Simulation summary

| crystal | symmetry | system | functional | remark | formation energy [eV] |
|---|---|---|---|---|---|
| LaOs4As12 | Im-3 | neutral As-on-Os antisite, 34-atom cell, from the pure elements | SevenNet-l3i5 (machine-learned potential) | - | 1.60 |
| RbCdGeAs2 | P-1 | neutral As vacancy (site 4 of 4), 40-atom cell, from the pure elements | DFT-PBEsol | - | 1.41 |
| hexagonal Nb4InGaC2 | P-6m2 | neutral interstitial Nb (Nb_i), 32-atom supercell, elemental reference states | r2SCAN+SOC | doubtful: it includes the strain energy of another functional's geometry | 1.73 |
| AgCu6In | P-6m2 | neutral H interstitial, 24-atom cell, from the pure elements | BEEF-vdW | doubtful: it includes the strain energy of another functional's geometry | 0.73 |
| orthorhombic Cd3Hg2S4Te | Imm2 | neutral vacancy on the Hg sublattice (VHg) (next to 4 S), 30-atom supercell, elemental reference states | DFT-HSE06 | doubtful: it includes the strain energy of another functional's geometry | 3.44 |
| trigonal AgCuF6 | P312 | neutral O at an interstitial site (O_i), 24-atom supercell, elemental reference states | N12 | doubtful: it includes the strain energy of another functional's geometry | 2.34 |
| tetragonal Cu8Sb | I4/mmm | neutral H at an interstitial site (H_i), 27-atom supercell, Cu-rich conditions | DFT-r2SCAN | - | 0.45 |
| orthorhombic Hf2TiNi4Ge4 | Immm | neutral Ti antisite on the Ni site (TiNi), 33-atom supercell, elemental reference states | DFT-PBEsol | - | 1.61 |
| trigonal MgCrF6 | P312 | neutral interstitial Cr (Cr_i), 24-atom supercell, elemental reference states | r2SCAN+rVV10 | doubtful: it includes the strain energy of another functional's geometry | -6.65 |
| Y2Ni4CuP3 | P-4m2 | neutral Cu vacancy, 40-atom cell, from the pure elements | r2SCAN+rVV10 | doubtful: it includes the strain energy of another functional's geometry | -0.42 |
| monoclinic Rb2Na2ThO4 | C2/m | neutral vacancy on the O sublattice (VO) (3-fold site), 27-atom supercell, elemental reference states | mBEEF | doubtful: it includes the strain energy of another functional's geometry | 5.94 |
| tetragonal Zr3RuRh2 | P4/mmm | neutral vacancy on the Zr sublattice (VZr) (next to 8 Rh), 24-atom supercell, elemental reference states | DFT-PBEsol | doubtful | 2.60 |
| trigonal HfV3Ga2N2 | P3m1 | neutral vanadium antisite on the Hf site, 32-atom supercell, elemental reference states | PET-OMat-S (machine-learned potential) | - | 0.56 |
| monoclinic In2Ga4PAs5 | Cm | neutral vacancy on the As sublattice (VAs) (site 5 of 5), 36-atom supercell, elemental reference states | r2SCAN+D3(BJ)-ATM | - | 3.13 |
| LuLaO2 | R-3m | neutral La vacancy, 28-atom cell, from the pure elements | MACE-MPA-0 (machine-learned potential) | - | 0.32 |
| hexagonal Co6BSi2 | P-62m | neutral Co antisite on the Si site (CoSi), 27-atom supercell, elemental reference states | DFT-r2SCAN | - | 1.14 |